Simulation summary

germanium, Al_Ge-As_Ge complex, exp. lattice, q = 0, C3v | RPBE | average distance between the defect Al and its 3 neighbouring Ge atoms in a supercell of 64 lattice sites sampled at a single k-point 2.434 Å